First-principles data

r2SCAN predicts that orthorhombic Nb2LaRb2O7 [Cmcm] (r²SCAN geometry, cell setting with c < b < a) has a ballistic conductance per area (across the (001) plane) of 0.199 ×10¹⁵ S/m², a ballistic conductance per area (across the (100) plane) of 0.00192 ×10¹⁵ S/m², a ballistic conductance per area (across the (010) plane) of 0.193 ×10¹⁵ S/m², a ballistic conductance per area (across the (110) plane) of 0.187 ×10¹⁵ S/m², a ballistic conductance per area (across the (101) plane) of 0.193 ×10¹⁵ S/m² and a ballistic conductance per area (across the (011) plane) of 0.191 ×10¹⁵ S/m².
PBEsol gives B19 WIr [Pmma] (remark: not checked against measurements) a ballistic conductance per area (across the (001) plane) of 0.809 ×10¹⁵ S/m², a ballistic conductance per area (across the (100) plane) of 1.03 ×10¹⁵ S/m², a ballistic conductance per area (across the (010) plane) of 1.02 ×10¹⁵ S/m², a ballistic conductance per area (across the (110) plane) of 1.08 ×10¹⁵ S/m², a ballistic conductance per area (across the (101) plane) of 0.978 ×10¹⁵ S/m² and a ballistic conductance per area (across the (011) plane) of 1.01 ×10¹⁵ S/m².
RPBE gives orthorhombic nickel monosilicide [Pmmn] (with lattice parameters ordered a < b) (remark: not checked against measurements) a ballistic conductance per area (across the (001) plane) of 0.618 ×10¹⁵ S/m², a ballistic conductance per area (across the (100) plane) of 0.535 ×10¹⁵ S/m², a ballistic conductance per area (across the (010) plane) of 0.510 ×10¹⁵ S/m², a ballistic conductance per area (across the (110) plane) of 0.522 ×10¹⁵ S/m², a ballistic conductance per area (across the (101) plane) of 0.599 ×10¹⁵ S/m² and a ballistic conductance per area (across the (011) plane) of 0.575 ×10¹⁵ S/m².
RPBE gives hexagonal Cu3Mg2Si [P6_3/mmc] (remark: not checked against measurements) a ballistic conductance per area (across the (0001) plane) of 0.625 ×10¹⁵ S/m², a ballistic conductance per area (across the (10-10) plane) of 0.383 ×10¹⁵ S/m², a ballistic conductance per area (across the (11-20) plane) of 0.397 ×10¹⁵ S/m², a ballistic conductance per area (across the (10-11) plane) of 0.465 ×10¹⁵ S/m² and a ballistic conductance per area (mean over all planes) of 0.490 ×10¹⁵ S/m².
PBEsol predicts that orthorhombic IrYGe [Pnma] (r2SCAN-relaxed structure, b < a < c) has a ballistic conductance per area (across the (111) plane) of 0.291 ×10¹⁵ S/m².
RPBE gives CuAu-type IrNb (remark: not checked against measurements; the lattice has imaginary phonons at 295 K in one or more functionals) a ballistic conductance per area (across the (001) plane) of 1.11 ×10¹⁵ S/m², a ballistic conductance per area (across the (100) plane) of 1.18 ×10¹⁵ S/m², a ballistic conductance per area (across the (110) plane) of 1.31 ×10¹⁵ S/m², a ballistic conductance per area (across the (101) plane) of 1.26 ×10¹⁵ S/m², a ballistic conductance per area (across the (111) plane) of 1.32 ×10¹⁵ S/m² and a ballistic conductance per area (mean over all planes) of 1.26 ×10¹⁵ S/m².
r2SCAN+SOC gives hexagonal HfLa3Sb5 [P6_3/mcm] (crystal structure from r2SCAN) (remark: without dispersion, so weakly bound layers or chains may lie too far apart) a ballistic conductance per area (across the (0001) plane) of 0.259 ×10¹⁵ S/m², a ballistic conductance per area (across the (10-10) plane) of 0.0907 ×10¹⁵ S/m², a ballistic conductance per area (across the (11-20) plane) of 0.0941 ×10¹⁵ S/m² and a ballistic conductance per area (across the (10-11) plane) of 0.227 ×10¹⁵ S/m².
r2SCAN predicts that LiAg2Al [Fm-3m] (remark: not checked against measurements) has a ballistic conductance per area (across the (001) plane) of 0.853 ×10¹⁵ S/m², a ballistic conductance per area (across the (110) plane) of 0.842 ×10¹⁵ S/m², a ballistic conductance per area (across the (111) plane) of 0.870 ×10¹⁵ S/m² and a ballistic conductance per area (mean over all planes) of 0.855 ×10¹⁵ S/m².
LAK predicts that Li3Tl [Fm-3m] (r2SCAN structure) has a ballistic conductance per area (across the (001) plane) of 0.725 ×10¹⁵ S/m², a ballistic conductance per area (across the (110) plane) of 0.719 ×10¹⁵ S/m² and a ballistic conductance per area (across the (111) plane) of 0.736 ×10¹⁵ S/m².
HSE06 predicts that C40 tantalum disilicide (crystal structure from r2SCAN) has a ballistic conductance per area (across the (0001) plane) of 0.341 ×10¹⁵ S/m², a ballistic conductance per area (across the (10-10) plane) of 0.365 ×10¹⁵ S/m², a ballistic conductance per area (across the (11-20) plane) of 0.382 ×10¹⁵ S/m² and a ballistic conductance per area (across the (10-11) plane) of 0.389 ×10¹⁵ S/m².
HSE06 predicts that hexagonal Laves phase Os2Sc (remark: not checked against measurements) has a ballistic conductance per area (across the (0001) plane) of 0.899 ×10¹⁵ S/m², a ballistic conductance per area (across the (10-10) plane) of 0.431 ×10¹⁵ S/m², a ballistic conductance per area (across the (11-20) plane) of 0.442 ×10¹⁵ S/m², a ballistic conductance per area (across the (10-11) plane) of 0.616 ×10¹⁵ S/m² and a ballistic conductance per area (mean over all planes) of 0.646 ×10¹⁵ S/m².
HSE06 predicts that orthorhombic nickel monophosphide [Pbca] (r²SCAN meta-GGA geometry, axes labelled b, c, a from longest to shortest) has a ballistic conductance per area (across the (001) plane) of 0.203 ×10¹⁵ S/m², a ballistic conductance per area (across the (100) plane) of 0.227 ×10¹⁵ S/m², a ballistic conductance per area (across the (010) plane) of 0.256 ×10¹⁵ S/m², a ballistic conductance per area (across the (110) plane) of 0.237 ×10¹⁵ S/m², a ballistic conductance per area (across the (101) plane) of 0.220 ×10¹⁵ S/m² and a ballistic conductance per area (across the (011) plane) of 0.229 ×10¹⁵ S/m².
r2SCAN predicts that Nb5Si3B [P63/mcm] (r2SCAN structure) has a ballistic conductance per area (across the (0001) plane) of 0.502 ×10¹⁵ S/m², a ballistic conductance per area (across the (10-10) plane) of 0.436 ×10¹⁵ S/m², a ballistic conductance per area (across the (11-20) plane) of 0.437 ×10¹⁵ S/m² and a ballistic conductance per area (across the (10-11) plane) of 0.475 ×10¹⁵ S/m².
r2SCAN+SOC predicts that orthorhombic RhTaGe [Pnma] (r2SCAN-relaxed structure, b < a < c) has a ballistic conductance per area (across the (111) plane) of 0.115 ×10¹⁵ S/m².
r2SCAN+SOC gives W5Si3 [I4/mcm] (r2SCAN structure) a ballistic conductance per area (across the (001) plane) of 0.397 ×10¹⁵ S/m², a ballistic conductance per area (across the (100) plane) of 0.464 ×10¹⁵ S/m², a ballistic conductance per area (across the (110) plane) of 0.446 ×10¹⁵ S/m², a ballistic conductance per area (across the (101) plane) of 0.418 ×10¹⁵ S/m² and a ballistic conductance per area (across the (111) plane) of 0.429 ×10¹⁵ S/m².
LAK gives alpha-ditantalum carbide (crystal structure from r2SCAN) a ballistic conductance per area (across the (0001) plane) of 0.382 ×10¹⁵ S/m², a ballistic conductance per area (across the (10-10) plane) of 0.344 ×10¹⁵ S/m², a ballistic conductance per area (across the (11-20) plane) of 0.341 ×10¹⁵ S/m² and a ballistic conductance per area (across the (10-11) plane) of 0.360 ×10¹⁵ S/m².
PBEsol predicts that B2 AuMg [Pm-3m] (crystal structure from r2SCAN) has a ballistic conductance per area (across the (001) plane) of 0.824 ×10¹⁵ S/m², a ballistic conductance per area (across the (110) plane) of 0.854 ×10¹⁵ S/m² and a ballistic conductance per area (across the (111) plane) of 0.899 ×10¹⁵ S/m².
r2SCAN gives orthorhombic Sn6Au4K [Fddd] (r2SCAN-relaxed structure, a < b < c) a ballistic conductance per area (across the (111) plane) of 0.319 ×10¹⁵ S/m².
PBEsol gives tetragonal Ag2BaGe2 [I4/mmm] (crystal structure from r2SCAN) a ballistic conductance per area (across the (001) plane) of 0.596 ×10¹⁵ S/m², a ballistic conductance per area (across the (100) plane) of 0.439 ×10¹⁵ S/m², a ballistic conductance per area (across the (110) plane) of 0.431 ×10¹⁵ S/m², a ballistic conductance per area (across the (101) plane) of 0.467 ×10¹⁵ S/m² and a ballistic conductance per area (across the (111) plane) of 0.449 ×10¹⁵ S/m².
LAK predicts that hexagonal AuLuGe [P6_3mc] (crystal structure from r2SCAN) has a ballistic conductance per area (across the (0001) plane) of 0.0418 ×10¹⁵ S/m², a ballistic conductance per area (across the (10-10) plane) of 0.0636 ×10¹⁵ S/m², a ballistic conductance per area (across the (11-20) plane) of 0.0657 ×10¹⁵ S/m² and a ballistic conductance per area (across the (10-11) plane) of 0.0604 ×10¹⁵ S/m².
PBEsol gives LuNiAl4 [Cmcm] (r2SCAN structure, axes a < c < b) a ballistic conductance per area (across the (111) plane) of 0.536 ×10¹⁵ S/m².
r2SCAN+SOC predicts that rhombohedral Mg2BaLi2Ge2 [R-3m] (crystal structure from r2SCAN) (remark: its Fermi surface is small, so slight doping could change this greatly) has a ballistic conductance per area (across the (0001) plane) of 0.0253 ×10¹⁵ S/m², a ballistic conductance per area (across the (10-10) plane) of 0.0255 ×10¹⁵ S/m², a ballistic conductance per area (across the (11-20) plane) of 0.0253 ×10¹⁵ S/m² and a ballistic conductance per area (across the (10-11) plane) of 0.0253 ×10¹⁵ S/m².
LAK gives LaPdSb [P63/mmc] (r2SCAN structure) (remark: without dispersion, so weakly bound layers or chains may lie too far apart) a ballistic conductance per area (across the (0001) plane) of 0.0279 ×10¹⁵ S/m², a ballistic conductance per area (across the (10-10) plane) of 0.0650 ×10¹⁵ S/m², a ballistic conductance per area (across the (11-20) plane) of 0.0659 ×10¹⁵ S/m² and a ballistic conductance per area (across the (10-11) plane) of 0.0600 ×10¹⁵ S/m².
LAK gives La11Ni4In9 [Cmmm] (r2SCAN structure, axes c < a < b) a ballistic conductance per area (across the (001) plane) of 0.346 ×10¹⁵ S/m², a ballistic conductance per area (across the (100) plane) of 0.134 ×10¹⁵ S/m², a ballistic conductance per area (across the (010) plane) of 0.146 ×10¹⁵ S/m², a ballistic conductance per area (across the (110) plane) of 0.144 ×10¹⁵ S/m², a ballistic conductance per area (across the (101) plane) of 0.339 ×10¹⁵ S/m² and a ballistic conductance per area (across the (011) plane) of 0.344 ×10¹⁵ S/m².